compound	system	method	remark	result
diamond cubic silicon	F-In pair (F(i)–In(Si)), net charge 0, C1 with pseudo-Cs symmetry	RPBE at r²SCAN's lattice	-	bond length r(F–Si) at the defect centre (64-site cell, one-point Brillouin-zone sampling) 1.680 Å
gaseous SbOCl3	name: trichlorooxoantimony	binary-encounter-Bethe (BEB) theory on Hartree-Fock orbitals with an ωB97M-V threshold	not checked against measurements	total cross section for ionization by electron impact at 100 eV 13.1 Å²; total cross section for ionization by electron impact at 200 eV 10.4 Å²; total cross section for ionization by electron impact at 500 eV 6.05 Å²; total cross section for ionization by electron impact at 1000 eV 3.65 Å²